Calculated properties

r²SCAN+U gives the (001) face of MnMoO$_{6}$Sr$_{2}$ (I4/m, No. 87) (terminated by half a layer of Sr, with O beneath) an outward relaxation of surface Sr atoms relative to the slab center of -0.49 angstrom.
r²SCAN with HSE06 band edges gives an Y$_\text{Ba}$ center in BaMo$_{3}$O$_{10}$ (P2$_{1}$/c, No. 14) (remark: further charges may be stable) a photoluminescence linewidth at room temperature for recombination of a valence-band hole with the defect in charge state 0 of 0.62 eV.
DD-RSH-CAM predicts that Te vacancy in MgCd2ZnTe4 (I-4) has a charge-state transition level (+2/0) referenced to the VBM of 1.17 eV, a charge-state transition level (+2/0) under the CBM of 1.46 eV, a charge-state transition level (0/-2) referenced to the VBM of 2.31 eV and a charge-state transition level (0/-2) under the CBM of 0.31 eV.
r²SCAN+rVV10 gives HgNbS$_{4}$ (P$\bar{1}$, No. 2) a shortest S–S distance of 2.06 angstrom, a first-neighbor distance r(Nb–S) of 2.49 angstrom and a first-neighbor distance r(Hg–S) of 2.98 angstrom.
DD-RSH-CAM predicts that Se vacancy in GeSeS (P21/c) (remark: further charges may be stable) has a charge-state transition level (+2/0) referenced to the VBM of 0.87 eV, a charge-state transition level (+2/0) under the CBM of 2.32 eV, a charge-state transition level (0/-2) referenced to the VBM of 2.55 eV and a charge-state transition level (0/-2) under the CBM of 0.65 eV.
r2SCAN gives a neutral V$_\text{Cu}$ center in Cu$_{2}$HfTe$_{3}$ (C2/m, No. 12) (4i site at (0.29, 0, 0.58), Cu-rich conditions) a ΔE$_{f}$ of -0.04 eV.
r²SCAN+rVV10 with HSE06 band edges gives Li on Cd's site in CdAlAsSe (R3m) (remark: further charges may be stable) an unpaired electron count at charge 0 of 1 and an unpaired electron count at charge -1 of 0.00.
r2SCAN gives a dilute Ca solute in Ge$_{3}$Y$_{5}$ (P6$_{3}$/mcm, No. 193) (remark: it replaces Y) a solution enthalpy at the solid solubility limit of 0.10 eV and a solute misfit volume of 2.0 Å³ per solute atom.